Simulation summary

formula	space group	case	functional	remark	result
NaCl-type strontium sulfide	-	iodine dopant on a sulfur site, 1/16 substitution	PBEsol	doubtful	total magnetic moment per cell 0.290 Bohr magnetons; maximum site-projected spin moment 0.005 Bohr magnetons
GaAl3O6	R-3	Ge substituting for Ga, 1 in 4	PBE+D3	-	total magnetic moment per cell 0.929 Bohr magnetons; maximum site-projected spin moment 0.289 Bohr magnetons
CdMg3O4	P-4m2, No. 115	copper dopant on a magnesium site (site 2 of 2), 1/12 substitution	PBEsol	-	total magnetic moment per cell 0.999 Bohr magnetons; maximum site-projected spin moment 0.576 Bohr magnetons
Cs3RbBr2I2	R-3m, No. 166	neutral missing iodine atom, 32-site supercell	r²SCAN	-	total magnetic moment per cell 1 Bohr magnetons; maximum site-projected spin moment 0.018 Bohr magnetons
InGaAl2N4	P-42m	C substituting for N, 1 in 16	r2SCAN+D4	-	total magnetic moment per cell 1 Bohr magnetons; maximum site-projected spin moment 0.350 Bohr magnetons
PZT 50/50 (Pb2ZrTiO6)	Pmm2, No. 25	phosphorus dopant on an oxygen site (next to 2 Zr), x_P = 16.7%	MS2	doubtful: the moment doesn't fit the electron count, so bands are partly filled on this k-mesh	total magnetic moment per cell 0.521 Bohr magnetons; maximum site-projected spin moment 0.166 Bohr magnetons
HfZrTi2O8	I-4m2, No. 119	neutral missing titanium atom (site 2 of 2), 36-site supercell	PBEsol	-	total magnetic moment per cell 4 Bohr magnetons; maximum site-projected spin moment 0.618 Bohr magnetons
Li2H2SeO5	P21	N substituting for O (site 3 of 5), 5% N	WC	-	total magnetic moment per cell 1 Bohr magnetons; maximum site-projected spin moment 0.300 Bohr magnetons
MgZn2O3	P3m1, No. 156	nitrogen dopant on an oxygen site (next to 3 Mg and 1 Zn), x_N = 8.33%	r²SCAN	-	total magnetic moment per cell 1 Bohr magnetons
SnC	P63mc	neutral Sn vacancy (site 2 of 2), under +0.8% of biaxial strain in the (0001) plane, 32-atom cell	PBEsol	doubtful	total magnetic moment per cell 0.111 Bohr magnetons; maximum site-projected spin moment 0.370 Bohr magnetons
AlInO3	R32, No. 155	neutral missing indium atom, 40-site supercell	r²SCAN	-	total magnetic moment per cell 3 Bohr magnetons; maximum site-projected spin moment 0.464 Bohr magnetons
zinc-blende GeC	F-43m	neutral Li interstitial, 54-atom cell	LDA	doubtful	total magnetic moment per cell 0.009 Bohr magnetons; maximum site-projected spin moment 0.000 Bohr magnetons
Sr2GaSbO6	P4/mbm	neutral Sr vacancy, 40-atom cell	PBEsol	doubtful: the moment doesn't fit the electron count, so bands are partly filled on this k-mesh	total magnetic moment per cell 1.14 Bohr magnetons; maximum site-projected spin moment 0.115 Bohr magnetons
SnO2	-	In substituting for Sn in a sheet, 8.33% In	PBE+D3(BJ)	-	total magnetic moment per cell 1 Bohr magnetons; maximum site-projected spin moment 0.158 Bohr magnetons
GaInAsSb	R3m, No. 160	neutral missing indium atom, 28-site supercell	PBE	-	total magnetic moment per cell 0.990 Bohr magnetons; maximum site-projected spin moment 0.211 Bohr magnetons
Hf2ZrSnO8	Pmmm	neutral O vacancy (next to 2 Hf and 1 Zr), 24-atom cell	PBEsol	doubtful	total magnetic moment per cell 0.211 Bohr magnetons; maximum site-projected spin moment 0.022 Bohr magnetons